GaPI (P-3m1) / PBE+D3(BJ) (remark: doubtful) / density of states within about 0.2 eV of the Fermi level: 0.320 states/eV per atom
LaNiO3 (R-3c, no. 167) / WC / density of states within about 0.2 eV of the Fermi level: 0.365 states/eV per atom
Ta2N3 (P-3m1), on the lattice of V2N3 / r2SCAN meta-GGA / density of states within about 0.2 eV of the Fermi level: 0.245 states/eV per atom
Ti2CCd MAX phase / r2SCAN meta-GGA / density of states within about 0.2 eV of the Fermi level: 0.508 states/eV per atom
PbSiBi2 (R3m), at 2 GPa / DFT-LDA (remark: doubtful) / density of states within about 0.2 eV of the Fermi level: 0.551 states/eV per atom / mean Fermi velocity: 10.54 10⁵ m/s
Ba2SbI (P4/mmm, no. 123) / LDA+SOC / density of states within about 0.2 eV of the Fermi level: 0.190 states/eV per atom
HfTa3C4 (C2/m, no. 12), biaxially strained by +2% in the (100) plane, cell otherwise fixed / DFT (PBE) / density of states within about 0.2 eV of the Fermi level: 0.304 states/eV per atom
MoZr4N5 (Immm, no. 71) / vdW-DF-cx / density of states within about 0.2 eV of the Fermi level: 0.441 states/eV per atom
NbTaS2Se2 (P3m1, no. 156) / PBE+D3(BJ) / density of states within about 0.2 eV of the Fermi level: 0.831 states/eV per atom
Cd2SnSe2Te (I4/mmm, no. 139) / DFT (PBE) / density of states within about 0.2 eV of the Fermi level: 0.225 states/eV per atom
Zr2Cd (I4/mmm, no. 139) / DFT-LDA / density of states within about 0.2 eV of the Fermi level: 0.783 states/eV per atom / mean Fermi velocity: 3.607 10⁵ m/s
CoPdCuIn (F-43m, no. 216), lattice fixed to that of CoNiCuIn / r2SCAN meta-GGA (remark: doubtful) / density of states within about 0.2 eV of the Fermi level: 0.562 states/eV per atom / spin polarisation near the Fermi level: -49.04 %
Ni2Cu3Al3 (C2/m, no. 12), lattice fixed to that of Ag2Cu3Al3 / r2SCAN meta-GGA / density of states within about 0.2 eV of the Fermi level: 0.429 states/eV per atom
TaMo2CrN4 (P3m1, no. 156) / r2SCAN meta-GGA (remark: doubtful) / density of states within about 0.2 eV of the Fermi level: 0.397 states/eV per atom
NbWSe4, atomically thin sheet / DFT (PBE) / density of states within about 0.2 eV of the Fermi level: 0.587 states/eV per atom
MgSnPAs (R3m, no. 160) / PBE+SOC (remark: doubtful) / density of states within about 0.2 eV of the Fermi level: 0.117 states/eV per atom
CSi3 (R3m, no. 160) / PBE+D2 / density of states within about 0.2 eV of the Fermi level: 0.183 states/eV per atom / mean Fermi velocity: 6.481 10⁵ m/s
KSnS2 (R-3m) / DFT (PBEsol) / density of states within about 0.2 eV of the Fermi level: 0.749 states/eV per atom / mean Fermi velocity: 2.532 10⁵ m/s
CuZn3O4 (Cm, no. 8) / DFT (PBE) / density of states within about 0.2 eV of the Fermi level: 0.387 states/eV per atom / spin polarisation near the Fermi level: -70.10 % / largest spin moment on one atom: 0.564 μB
Hf3ZrCN3 (Pmm2, no. 25), biaxially strained by -3% in the (001) plane, cell otherwise fixed / LAK / density of states within about 0.2 eV of the Fermi level: 0.248 states/eV per atom
RhCo2 (P-3m1) / DFT-LDA / density of states within about 0.2 eV of the Fermi level: 1.482 states/eV per atom / mean Fermi velocity: 2.908 10⁵ m/s / spin polarisation near the Fermi level: -9.89 % / largest spin moment on one atom: 1.607 μB
TaWN2 (Cm, no. 8), lattice fixed to that of TaNbN2 / DFT (PBEsol) / density of states within about 0.2 eV of the Fermi level: 0.509 states/eV per atom
Ti4C3N (Pm-3m, no. 221) / DFT-LDA / density of states within about 0.2 eV of the Fermi level: 0.229 states/eV per atom
Si4GeSn3 (P2), +1% uniaxial strain along [010] / TPSS / density of states within about 0.2 eV of the Fermi level: 0.030 states/eV per atom
alpha-titanium (P6_3/mmc, no. 194), applied [0001]–[1-100] shear of +3.6% / DFT (PBE) / density of states within about 0.2 eV of the Fermi level: 1.067 states/eV per atom / mean Fermi velocity: 2.693 10⁵ m/s
HfMoS4, atomically thin sheet, strained +2.25% along both in-plane axes / DFT (PBEsol) / density of states within about 0.2 eV of the Fermi level: 0.556 states/eV per atom / energy relative to the unstrained cell: 12.96 meV/atom / mean in-plane stress, positive in tension: 2.892 N/m
MnP-type iron monophosphide, (001)-plane biaxial strain: -1% / DFT (PBE) (remark: doubtful) / density of states within about 0.2 eV of the Fermi level: 0.221 states/eV per atom / energy relative to the unstrained cell: 2.905 meV/atom
Mn3Fe3Ga2 (Amm2, no. 38) / DFT-LDA / density of states within about 0.2 eV of the Fermi level: 1.082 states/eV per atom / spin polarisation near the Fermi level: 32.84 % / largest spin moment on one atom: 1.659 μB
AgCu4 (C2/m, no. 12) / DFT (PBEsol) / density of states within about 0.2 eV of the Fermi level: 0.293 states/eV per atom
TiTaSi2 (P-6m2, no. 187) / WC / density of states within about 0.2 eV of the Fermi level: 0.417 states/eV per atom / mean Fermi velocity: 6.590 10⁵ m/s
ordered Ga0.5Al0.5 (P-3m1, no. 164), (0001)-plane biaxial strain: +3.6% / DFT-LDA / density of states within about 0.2 eV of the Fermi level: 0.383 states/eV per atom
hcp technetium / vdW-DF-C09 / density of states within about 0.2 eV of the Fermi level: 1.014 states/eV per atom / mean Fermi velocity: 5.393 10⁵ m/s / Drude plasma energy (mean over directions): 8.370 eV / Drude plasma energy (in the basal plane): 7.788 eV / Drude plasma energy (along c): 9.425 eV / resistivity times mean free path, ρλ (mean over directions): 4.792 10⁻¹⁶ Ω m²